| compound | case | functional | remark | result |
|---|---|---|---|---|
| wz-AlN with a cation-site In concentration of 16.7% | +2% biaxially strained (0001) film, disorder represented by a single Al40In8N48 SQS, concerted polarization flip through the flat-layered hexagonal structure | HSE06 on r2SCAN+rVV10 geometries | not checked against measurements | ferroelectric switching barrier 365.2 meV per formula unit |
| wz-AlN with a cation-site Sc concentration of 25% | zero stress, single Al36Sc12N48 SQS, lowest-energy unconstrained switching path found, 48 f.u. reversed | DFT (LDA) | not checked against measurements | ferroelectric switching barrier 73.4 meV per formula unit |
| wz-GaN:Ca,Ta with 25% Ca and 12.5% Ta as percentages of all cation sites | zero stress, single Ga30Ca12Ta6N48 SQS, lowest-energy unconstrained switching path found, 48 f.u. reversed | r2SCAN+rVV10 | not checked against measurements | ferroelectric switching barrier 54.9 meV per formula unit |
| polar orthorhombic (Pca21) ZrO2 with Ge on 6.25% of the cation sites | -2% biaxially strained (001) film, disorder represented by a single Zr30Ge2O64 SQS, concerted polarization flip along the tetragonal pathway | DFT-PBEsol | not checked against measurements | ferroelectric switching barrier 26.7 meV per formula unit; ΔE(reversed − initial), same dopant site occupancy 9.4 meV per formula unit; switched charge density along c divided by two (P_s) 52.7 μC/cm² |
| polar orthorhombic (Pca21) ZrO2 with 12.5% Ce on the cation sites, the dopants filling adjacent cation planes in turn, normal to the b axis | Zr28Ce4O64 cell, zero applied stress, homogeneous P reversal with polar → spacer and spacer → polar layer transformation | DFT (LDA) | not checked against measurements | ferroelectric switching barrier 14.0 meV per formula unit; ΔE(reversed − initial), same dopant site occupancy 0.0 meV per formula unit; switched charge density along c divided by two (P_s) 47.1 μC/cm² |
| polar orthorhombic (Pca21) ZrO2 with Gd on 6.25% of the cation sites and compensating vacancies on 1.56% of the O sites | (111) film at -1% biaxial strain, one quasi-random Zr30Gd2O63 cell, uniform polarization reversal through the tetragonal structure | HSE06 on r2SCAN+rVV10 geometries | not checked against measurements | ferroelectric switching barrier 29.6 meV per formula unit |
| wurtzite Al0.83Sc0.17N with Ga on 50% of the cation sites | stress-free, one quasi-random Ga24Al16Sc8N48 cell, lowest unconstrained path found for polarization reversal in 48 formula units | DFT-r2SCAN | not checked against measurements | ferroelectric switching barrier 90.2 meV per formula unit |
| wz-GaN:Ca,Ta with 16.7% Ca and 8.33% Ta as percentages of all cation sites | zero pressure, single Ga36Ca8Ta4N48 SQS realization, uniform (no nucleation or domain walls) switching through the layered hexagonal structure | DFT-PBEsol | not checked against measurements | ferroelectric switching barrier 295.7 meV per formula unit; ΔE(reversed − initial), same dopant site occupancy 15.1 meV per formula unit; switched charge density along c divided by two (P_s) 122.7 μC/cm² |
| AlN (wurtzite), O content 12.5% of anion sites, compensating cation vacancies 4.17% of cation sites | Al46N42O6 cell relaxed to zero stress, P reversal in 48 f.u., lowest-energy path obtained with no constraints imposed | HSE06 on r2SCAN+rVV10 geometries | not checked against measurements | ferroelectric switching barrier 76.1 meV per formula unit |
| wz-Al0.75Sc0.25N with a cation-site B concentration of 8.33% | -2% biaxially strained (0001) film, disorder represented by a single Al32Sc12B4N48 SQS, concerted polarization flip through the flat-layered hexagonal structure | r2SCAN+rVV10 | not checked against measurements | ferroelectric switching barrier 298.5 meV per formula unit; ΔE(reversed − initial), same dopant site occupancy -0.6 meV per formula unit |
| Pca2₁ Hf0.5Zr0.5O2 with In on 12.5% and Nb on 12.5% of the cation sites | zero external stress, single Hf12Zr12In4Nb4O64 SQS cell, concerted ferroelectric switching by O migration across the cation layers via Pbcm | r2SCAN+rVV10 | not checked against measurements | ferroelectric switching barrier 131.4 meV per formula unit; ΔE(reversed − initial), same dopant site occupancy 2.4 meV per formula unit; switched charge density along c divided by two (P_s) 67.6 μC/cm² |
| polar orthorhombic (Pca21) ZrO2 | (001) film, +1% biaxial strain, homogeneous switching with exchange of the polar and spacer layers | RPA@r2SCAN on r2SCAN+rVV10 geometries | not checked against measurements | ferroelectric switching barrier 48.3 meV per formula unit |
| Gd–Ga co-doped polar o-phase Hf0.5Zr0.5O2 (Pca2_1) with Gd on 3.12% and Ga on 3.12% of cation sites, compensated by vacancies on 1.56% of O sites | zero external stress, single Hf15Zr15GdGaO63 SQS cell, concerted ferroelectric switching by O migration across the cation layers via Pbcm | DFT-PBEsol | not checked against measurements | ferroelectric switching barrier 136.0 meV per formula unit; ΔE(reversed − initial), same dopant site occupancy 5.4 meV per formula unit; switched charge density along c divided by two (P_s) 67.6 μC/cm² |
| polar orthorhombic (Pca21) Hf0.5Zr0.5O2 with Ca on 3.12% of the cation sites and compensating vacancies on 1.56% of the O sites | (001) film at +2% biaxial strain, one quasi-random Zr16Hf15CaO63 cell, uniform polarization reversal through the tetragonal structure | r2SCAN+rVV10 | not checked against measurements; the tetragonal structure is no minimum here, so the path may pass by others | ferroelectric switching barrier 48.5 meV per formula unit; ΔE(reversed − initial), same dopant site occupancy 13.2 meV per formula unit; switched charge density along c divided by two (P_s) 41.9 μC/cm² |
| Pca2₁ HfO2 with Lu on 12.5% and Nb on 12.5% of the cation sites | zero stress, single Hf24Lu4Nb4O64 SQS, lowest-energy unconstrained switching path found, 32 f.u. reversed | DFT-PBEsol | not checked against measurements | ferroelectric switching barrier 46.8 meV per formula unit |
| polar orthorhombic (Pca21) Hf0.5Zr0.5O2 with Te on 12.5% of the cation sites | zero stress, single Hf14Zr14Te4O64 SQS, lowest-energy unconstrained switching path found, 32 f.u. reversed | DFT (LDA) | not checked against measurements | ferroelectric switching barrier 58.2 meV per formula unit |
| wurtzite GaN with Sc on 33.3% of the cation sites | stress-free, one quasi-random Ga32Sc16N48 cell, lowest unconstrained path found for polarization reversal in 48 formula units | DFT-r2SCAN | not checked against measurements | ferroelectric switching barrier 83.5 meV per formula unit |
| Pca2₁ ZrO2 with In on 12.5% and Nb on 12.5% of the cation sites | σ = 0, Zr24In4Nb4O64 SQS (one configuration), homogeneous P reversal through P4_2/nmc | r2SCAN+rVV10 | not checked against measurements | ferroelectric switching barrier 35.9 meV per formula unit; ΔE(reversed − initial), same dopant site occupancy 0.0 meV per formula unit; switched charge density along c divided by two (P_s) 52.9 μC/cm² |
| wurtzite Al0.67Sc0.33N:Ge with 12.5% cation-site substitution and 4.17% of cation sites vacant for charge compensation | zero pressure, single Al24Sc16Ge6N48 SQS realization, uniform (no nucleation or domain walls) switching through the layered hexagonal structure | DFT-r2SCAN | not checked against measurements | ferroelectric switching barrier 122.8 meV per formula unit; ΔE(reversed − initial), same dopant site occupancy 0.6 meV per formula unit; switched charge density along c divided by two (P_s) 108.5 μC/cm² |
| wz-ZnO with a cation-site Be concentration of 8.33% | zero stress, single Zn44Be4O48 SQS, lowest-energy unconstrained switching path found, 48 f.u. reversed | r2SCAN+rVV10 | not checked against measurements | ferroelectric switching barrier 62.6 meV per formula unit |
| polar orthorhombic (Pca21) Hf0.5Zr0.5O2 with Si on 6.25% of the cation sites | (111) film at 0% biaxial strain, one quasi-random Hf15Zr15Si2O64 cell, uniform polarization reversal through the tetragonal structure | HSE06 on r2SCAN+rVV10 geometries | not checked against measurements; the tetragonal structure is distorted | ferroelectric switching barrier 20.4 meV per formula unit |
| Pca2₁ HfO2 with 3.12% Ba on cation sites, compensated by vacancies on 1.56% of O sites | 0% biaxially strained (111) film, disorder represented by a single Hf31BaO63 SQS, concerted polarization flip via Pbcm as the oxygens pass between cations from one side of their plane to the other | DFT-r2SCAN | not checked against measurements | ferroelectric switching barrier 169.6 meV per formula unit; ΔE(reversed − initial), same dopant site occupancy -0.1 meV per formula unit; switched charge density along c divided by two (P_s) 66.3 μC/cm² |
| wurtzite AlN with Ga on 50% of the cation sites | stress-free, one quasi-random Al24Ga24N48 cell, uniform polarization reversal through the layered hexagonal structure | DFT-r2SCAN | not checked against measurements | ferroelectric switching barrier 403.4 meV per formula unit; ΔE(reversed − initial), same dopant site occupancy 0.0 meV per formula unit |
| polar orthorhombic (Pca21) HfO2 | (101) film at -2% biaxial strain, uniform polarization reversal with oxygen crossing the cation planes, through Pbcm | r2SCAN+rVV10 | not checked against measurements | ferroelectric switching barrier 145.3 meV per formula unit; switched charge density along c divided by two (P_s) 66.7 μC/cm²; spontaneous polarization P_s perpendicular to the film plane 49.0 μC/cm² |
| Pca2₁ Hf0.5Zr0.5O2 with 6.25% Fe on cation sites, compensated by vacancies on 1.56% of O sites | zero stress, single Hf15Zr15Fe2O63 SQS, lowest-energy unconstrained switching path found, 32 f.u. reversed | DFT (LDA) | not checked against measurements | ferroelectric switching barrier 33.0 meV per formula unit |
| Pca2₁ Hf0.5Zr0.5O2 with 6.25% Ga on cation sites, compensated by vacancies on 1.56% of O sites | (001) film, biaxial strain ε = -1%, one Hf15Zr15Ga2O63 quasirandom cell, lowest-lying unconstrained +P to −P path found, 32 f.u. | DFT-PBEsol | not checked against measurements | ferroelectric switching barrier 30.2 meV per formula unit |
| wz-GaN with a cation-site Sc concentration of 33.3% | +1% biaxially strained (0001) film, disorder represented by a single Ga32Sc16N48 SQS, concerted polarization flip through the flat-layered hexagonal structure | DFT-PBEsol | not checked against measurements | ferroelectric switching barrier 247.2 meV per formula unit; ΔE(reversed − initial), same dopant site occupancy 0.6 meV per formula unit |
| wurtzite GaN with Zn on 4.17% of the cation sites and Nb on 2.08% of the cation sites | stress-free, one quasi-random Ga45Zn2NbN48 cell, uniform polarization reversal through the layered hexagonal structure | HSE06 on r2SCAN+rVV10 geometries | not checked against measurements | ferroelectric switching barrier 442.2 meV per formula unit |
| polar orthorhombic (Pca21) ZrO2 with Te on 12.5% of the cation sites | zero stress, single Zr28Te4O64 SQS, lowest-energy unconstrained switching path found, 32 f.u. reversed | DFT-PBEsol | not checked against measurements | ferroelectric switching barrier 50.3 meV per formula unit |
| wz-AlN:Mg,Si with 8.33% Mg and 8.33% Si as percentages of all cation sites | zero pressure, single Al40Mg4Si4N48 SQS realization, uniform (no nucleation or domain walls) switching through the layered hexagonal structure | HSE06 on r2SCAN+rVV10 geometries | not checked against measurements | ferroelectric switching barrier 217.8 meV per formula unit |
| Y–Sc co-doped polar o-phase HfO2 (Pca2_1) with Y on 3.12% and Sc on 3.12% of cation sites, compensated by vacancies on 1.56% of O sites | zero stress, single Hf30YScO63 SQS, lowest-energy unconstrained switching path found, 32 f.u. reversed | HSE06 on r2SCAN+rVV10 geometries | not checked against measurements | ferroelectric switching barrier 61.2 meV per formula unit |
| Pca2₁ HfO2 with In on 6.25% and Nb on 6.25% of the cation sites | σ = 0, Hf28In2Nb2O64 SQS (one configuration), homogeneous P reversal through P4_2/nmc | HSE06 on r2SCAN+rVV10 geometries | not checked against measurements; the tetragonal structure is distorted | ferroelectric switching barrier 66.5 meV per formula unit |